{"formula": "the aqueous oxidation of the Si-Si bond of SiH(SiH3)F-SiH3 (a cluster model of silicon) by HO2⁻", "case": "3 further explicit waters, etchant at 1 mol/L, an alternative to the lowest path found, multistep oxidation", "xc": "LC-ωPBE-D3(BJ)/SMD//B3LYP-D4", "remark": "this method missed its lab check; rough, as a constrained structure stands in for a saddle", "ΔG‡(25 °C, largest rise from reactants or any earlier minimum) [kJ/mol]": 49.1}
{"formula": "amorphous InGaZnO4 (a-InGaZnO4)", "case": "In atom (bonded to 5 O; 2.78 Å from the defect) at interstitial H (charge +1; as a hydroxyl; nearest metals Ga at 2.4 Å, Ga at 2.6 Å, In at 2.7 Å, In at 2.8 Å and In at 2.8 Å)", "xc": "DFT (r2SCAN)", "remark": "such values missed their lab check, which had only other elements; a learned potential made the glass", "¹¹⁵In nuclear quadrupole coupling constant (C_Q) [MHz]": 265, "EFG asymmetry parameter η": 0.21}
{"formula": "amorphous indium gallium oxide (In:Ga = 1:2 in atomic ratio) with interstitial hydrogen", "case": "simulation cell of 180 atoms, sample ID 4, Fermi level at the conduction band bottom, energies vs. ½H2", "xc": "DD-PBE0", "remark": "a learned potential made the glass; not checked against measurements; includes a lasting rearrangement of the glass", "formation energy E_f at the most favorable site for OH with two neighboring trapped electrons at charge -1 [eV]": -0.41}
{"formula": "non-crystalline In–Ga–Zn oxide with [In]:[Ga]:[Zn] = 1:3:2", "case": "O atom (bonded to 2 Ga and 1 Zn at 1.84 to 2.01 Å), sample 5, generated by quenching, no defect introduced", "xc": "r2SCAN with semicore states", "remark": "such values missed their lab check; a learned potential made the glass", "electric quadrupole coupling constant C_Q of the O-17 nucleus [MHz]": 3.76}
{"formula": "gas-phase reaction SiH2(NEt2)2 + NH3 → SiH(NH2)(NEt2)2 + H2", "xc": "transition-state theory on ωB97M-V//PBE0-D3(BJ)", "remark": "not checked against measurements; the barrier from the reactants' complex may be much higher", "log10(k′/s⁻¹), with k′ the pseudo-first-order rate constant at 100 Pa co-reactant and 200 °C": -14.4, "log10(k′/s⁻¹), with k′ the pseudo-first-order rate constant at 100 Pa co-reactant and 300 °C": -11.7, "log10(k′/s⁻¹), with k′ the pseudo-first-order rate constant at 100 Pa co-reactant and 400 °C": -9.7}
{"formula": "Ni2Si", "sg": "Pnma", "case": "Ge on Ni's site, the 4c Ni site whose nearest neighbor is Si at 2.29 Å", "xc": "RPBE + defect scattering theory", "remark": "not checked against measurements", "average residual resistivity per at.% over crystal directions, dilute limit [μΩ cm per at.%]": 19.7}
{"formula": "decomposition of surface-bound CH3NH to surface-bound CH3 and NH on aluminum-terminated Al3Ti(110)", "xc": "optB88-vdW//rev-vdW-DF2", "remark": "the same calculation in rev-vdW-DF2 missed its lab check", "forward activation barrier from the adsorbed reactant [eV]": 1.72}
{"formula": "(11-20) slab in vacuum with 10 cation layers cleaved from bulk wurtzite ZnO (space group P6_3mc)", "case": "with 3 adsorbed H2O per face in a 29 Å² surface unit cell", "xc": "r2SCAN+rVV10", "remark": "not checked against measurements", "energy with respect to bulk wurtzite (P63mc) and gas-phase H2O at 0 K [meV per cation]": -99.6}
{"formula": "amorphous Si3N4 at coverages of 4.3 NH2/nm² and 4.3 NH/nm² after conversion of one N-H* site to N-MoOF3* by MoOF4 with release of HF", "case": "reaction MoOF3* + H2 → MoHOF2* + HF, in-plane cell area 1.16 nm²", "xc": "r2SCAN+rVV10", "remark": "not checked against measurements; its edge-sharing tetrahedra may be unusually reactive; one patch of a glass that a learned potential made; the slab has a lower form", "reaction energy from the separated reactants to the adsorbed products [eV]": 0.71, "overall energy change of reaction from isolated reactants to isolated products [eV]": 1.26, "ΔE_des (gaseous product) [eV]": 0.55}
{"formula": "In_6 on α-cristobalite SiO2(101) with 4.9 F/nm²", "case": "energetically best arrangement flat on the substrate", "xc": "r2SCAN+rVV10", "remark": "the flat form isn't level", "shortest In-In distance in the cluster [Å]": 2.83, "min. distance to a surface fluorine atom [Å]": 3.16, "Bader net charge on the supported cluster (positive = electron-deficient) [e]": 0.21, "μ_spin(cluster), Hirshfeld [μB]": 0.0, "adhesion energy relative to the free cluster frozen in its supported geometry (positive = bound) [eV]": 0.63}
{"formula": "amorphous HfO2 with 6.7 OH per nm²", "case": "reaction O-H* + HfCl4 → O-HfCl3* + HCl at a full inhibitor layer of butanethiol (bound by BuSH + OH* → C4H9S* + H2O; 3.3 per nm²), 1.19 nm² cell, gas at 10 Pa", "xc": "transition-state theory on ωB97M-V//r2SCAN+rVV10", "remark": "not checked against measurements; from a constrained structure, not a true saddle; one patch of a glass that a learned potential made; with estimated vibrations", "Arrhenius activation energy referenced to the adsorbed state at 250 °C [eV]": 0.83, "decadic logarithm of the rate coefficient in s⁻¹ for reaction out of the adsorbed state at 250 °C": 5.2, "log10 of the probability of reaction per gas-surface collision at 250 °C": 0.0}
{"formula": "rhodium cluster (n = 3) on a monolayer WS2 support", "case": "energetically preferred 3D or upright adsorption geometry", "xc": "r2SCAN+rVV10", "shortest Rh-Rh distance in the cluster [Å]": 2.50, "min. distance to a surface sulfur atom [Å]": 2.15, "Bader net charge on the supported cluster (positive = electron-deficient) [e]": 0.33, "μ_spin(cluster), Hirshfeld [μB]": 2.7, "adhesion energy relative to the free cluster frozen in its supported geometry (positive = bound) [eV]": 4.01}